First-principles data

Compound, Symmetry, System, Functional, Computed band gap [eV]
monoclinic Y2C3N6, "C2/m, #12", -, HSE, 3.63
trigonal Ni5Al4Ru, "P3m1, #156", at the lattice parameters of RuCo4Ni5, r²SCAN, 0.00